Computed values

Calculations on the point defect B_Ga in monoclinic Ga₂O₃ (on the 4i site with 4 O neighbours at a mean 1.85 Å) with DD-RSH-CAM yield a relaxation energy for electron capture in charge state +1 of 1.47 eV, an average phonon energy for electron capture in charge state +1 of 61 meV, a HR factor S, lower limit (e⁻ capture, charge state +1) of 24.1, a configuration-coordinate crossing-point barrier for electron capture by the +1 charge state of 0.73 eV and a PL peak position for radiative electron capture by the +1 charge state of 2.07 eV.
Calculations on Si on Zr's site next to interstitial F in monoclinic ZrO2 (P21/c) (charge -1, C1 symmetry, local vibrational mode: the highest of 4, shared by the defect's Si and F) with r2SCAN (remark: its lab check passed, but had no case like this) yield a harmonic vibrational frequency of 1066 cm⁻¹, a harmonic wavenumber for ²⁸Si → ³⁰Si isotopic substitution at the Si atom of the defect of 1050 cm⁻¹ and an ω_harm (¹⁶O→¹⁸O, one O at 1.60 Å from defect Si) of 1058 cm⁻¹.
Calculations on interstitial O near the interface of amorphous Al2O3 on amorphous In3GaZn2O8 (5.6 Å into the amorphous Al2O3 from interface 1, bonded to 1 Al + 1 O at charge 0, bonded to 3 Al at charge -2) with HSE06 (remark: one site in one model; this method missed its lab check) yield a (0/-2) charge transition level above the VBM of amorphous In₃GaZn₂O₈ of 2.05 eV, an EC − Et (0/-2, a-In₃GaZn₂O₈) of 0.21 eV, a (0/-2) charge transition level above the VBM of amorphous Al₂O₃ of 2.16 eV and an EC − Et (0/-2, a-Al₂O₃) of 3.28 eV.
With HSE06 + one-dimensional multiphonon theory, we obtain for the point defect Mn_Al in rhombohedral LaAlO₃ (net spin 4 μB at charge 0 and 5 μB at charge -1) (remark: from an extrapolated curve; depends on where the coupling is taken; such values missed their lab check badly, and real capture can be far faster) a direct nonradiative multiphonon electron capture cross section at room temperature, initial charge state 0 of 1.9e-16 cm², a direct nonradiative multiphonon electron capture cross section at T = 150 K, initial charge state 0 of 2.2e-16 cm², a direct nonradiative multiphonon electron capture cross section at T = 450 K, initial charge state 0 of 1.8e-16 cm², an electron trapping coefficient at room temperature via direct multiphonon emission, trap charge state 0 prior to capture of 3e-09 cm³/s and an activation energy of the electron capture cross-section near 300 K, charge state 0 of 0.00 eV.
With r2SCAN+rVV10, we obtain for a non-defective Si-O bond near the SiO₂-on-GaN interface (polar faces) (1.3 Å into the amorphous SiO2 from interface 1, the Ga face, (0001), of GaN against SiO2, total charge 0, reaction: Si-O + NH3 → Si-NH2 + H-O) (remark: one path at one site in one model; not checked against measurements) an energy barrier from the initial state to the transition state of 3.36 eV, a reverse activation energy of 2.99 eV and an energy of the final state relative to the initial state of 0.37 eV.
With rev-vdW-DF2, we obtain for MoF₅(ads) on F-precovered Mo(110) with an F areal density of 10.7 × 10^14 cm⁻² (1.12 nm² cell) (remark: this method missed its lab check on clean surfaces; the layer rearranges into a higher form than its reference, and a lower one may exist; an adsorbed state may be short-lived; it may split as it lands; the layer has a lower arrangement that the search missed) a surface binding energy of the adsorbate, Eb (negative if bound) of -2.64 eV and an adsorption energy difference from the bare surface (positive if weaker) of 1.36 eV.
With rev-vdW-DF2//r2SCAN+rVV10, we obtain for the etch step (*Si)2(*SiCl)SiCl + Cl(g) → (*Si)2SiCl2 + *SiCl• (Cl• breaking the Si-Si dimer bond; biaxially strained by +2%) on mono-Cl-terminated Si(100)-(2×1) (one Cl bonded to each dimer atom) (1.23 nm² cell) (remark: not checked against measurements; the product isn't quite the equation's; without the halogen atom's spin-orbit coupling) an E_rxn at the lowest-energy site found, separated reactants → product of -1.89 eV.
With HSE06 ΔSCF on r2SCAN+rVV10 geometries, we obtain for a C atom (bonded to 3 H and N) of intact adsorbed MeNH2 on hydroxylated m-HfO₂(1̄11) with terminal and bridging OH coverages of 2.3 and 2.3 nm⁻² (coverage 0.76 per nm²) (remark: not checked against measurements) a core-level C 1s binding-energy shift (relative to C bonded to 3 H and N in gaseous MeNH2) of -0.35 eV.